Simulation summary

Calculations on MgZrN2 (#141) with r2SCAN + spin-orbit coupling (remark: The undoped crystal's own electrons and holes change the coefficient by 10 μV/K or more up to 10¹⁸ per cm³ at 900 K, and the second set's often at heavier doping and lower temperature too. Those values hang on the gap, and on giving electrons and holes the same relaxation time. r2SCAN usually makes a gap too narrow. HSE06 gives these bands a gap of 1.57 eV) yield a Seebeck coefficient at zero doping and T = 600 K of -358 μV K⁻¹ and a Seebeck coefficient at zero doping and T = 900 K of -239 μV K⁻¹.
Calculations on Ag3SbS3 (P21/c) with r2SCAN yield an average vibrational frequency of the silver atoms of 75 cm^-1, an average vibrational frequency of the antimony atoms of 116 cm^-1 and an average vibrational frequency of the sulfur atoms of 228 cm^-1.